First-principles data

La$_3$HfBi$_5$ (P6$_3$/mcm), structure optimized with r2SCAN by DFT (PBEsol) (remark: without dispersion, so weakly bound layers or chains may lie too far apart) -> Fermi velocity averaged over the Fermi surface 6.77 ×10⁵ m/s
Zr5ZnSn3 (P63/mcm), r2SCAN structure by HSE06 hybrid DFT -> Fermi velocity averaged over the Fermi surface 3.85 ×10⁵ m/s
Hf$_5$CuPb$_3$ (P6$_3$/mcm), structure optimized with r2SCAN by DFT (PBEsol) -> Fermi velocity averaged over the Fermi surface 3.16 ×10⁵ m/s
NaCl-type HfC, structure optimized with r2SCAN by r2SCAN meta-GGA -> Fermi velocity averaged over the Fermi surface 7.70 ×10⁵ m/s
Mg$_2$Ga (P-62c), structure optimized with r2SCAN by DFT (PBEsol) -> Fermi velocity averaged over the Fermi surface 7.14 ×10⁵ m/s
Zr$_5$Sn$_3$Si (P6$_3$/mcm), structure optimized with r2SCAN by HSE06 hybrid DFT -> Fermi velocity averaged over the Fermi surface 4.48 ×10⁵ m/s
CaIn2 (P63/mmc), r2SCAN structure by LAK -> Fermi velocity averaged over the Fermi surface 6.55 ×10⁵ m/s
Ni3Sn4 (C2/m), r2SCAN structure, axes b < c < a by HSE06 hybrid DFT -> Fermi velocity averaged over the Fermi surface 8.99 ×10⁵ m/s
HfPdGe (P2$_1$/m), r2SCAN-optimized geometry with lattice parameters b < a < c by r²SCAN + SOC -> Fermi velocity averaged over the Fermi surface 3.07 ×10⁵ m/s
InP$_3$ (R-3m), structure optimized with r2SCAN by r2SCAN meta-GGA -> Fermi velocity averaged over the Fermi surface 5.54 ×10⁵ m/s
Chevrel-phase Mo$_3$Te$_4$, structure optimized with r2SCAN by LAK -> Fermi velocity averaged over the Fermi surface 2.26 ×10⁵ m/s
SrAlSi (P-6m2), r2SCAN structure by r2SCAN meta-GGA -> Fermi velocity averaged over the Fermi surface 6.42 ×10⁵ m/s
CaIrSi$_3$ (I4mm), structure optimized with r2SCAN by r²SCAN + SOC -> Fermi velocity averaged over the Fermi surface 6.10 ×10⁵ m/s
α-ThSi2-type LaSi$_2$, structure optimized with r2SCAN by LAK -> Fermi velocity averaged over the Fermi surface 7.64 ×10⁵ m/s
anyuiite (AuPb$_2$), structure optimized with r2SCAN by LAK -> Fermi velocity averaged over the Fermi surface 9.99 ×10⁵ m/s
Ba$_5$Al$_5$Sn (P-6m2), structure optimized with r2SCAN by r²SCAN + SOC -> Fermi velocity averaged over the Fermi surface 5.02 ×10⁵ m/s